compound; case; method; remark; result
the aqueous equilibrium [ZnBr(H2O)5]⁺ + Br⁻ ⇌ [ZnBr2(H2O)2] + 3 H2O; -; ωB97M-V/C-PCM//B3LYP-D4 with no outer waters; the same calculation in ωB97M-V/SMD missed its lab check; log K for binding at 25 °C 5.0
first intermediate in the aqueous cleavage of the Si-As bond of SiF3-AsH2 (a cluster model of arsenic-doped silicon) by F⁻; "3 further explicit waters, etchant at 1 mol/L, associative path; at this point: adduct"; ωB97M-V/SMD//B3LYP-D4; -; "Wiberg bond index of the Si–As bond to the leaving group 0.90; IAO partial charge of the central Si 1.75 e; partial charge on the leaving arsenic from intrinsic atomic orbital analysis -0.15 e"